## AlYO₃, thin (112̄0)-oriented layer, roughly 11 Å in thickness, outermost O sites occupied by Se
GGA-PBE results
valence band maximum below the vacuum level: 6.96 eV

## Pb2Ge6S3Se5, sheet
GGA-PBEsol results
valence band maximum below the vacuum level: 4.85 eV

## CuPt-ordered GaP₀.₅As₀.₅ (112̄0) surface, thickness t = 5.9 Å
HSE06@PBE results
valence band maximum below the vacuum level: 5.54 eV

## InGa4As5 (I-4), (100) surface, 18.2 Å film
LDA results
valence band maximum below the vacuum level: 5.05 eV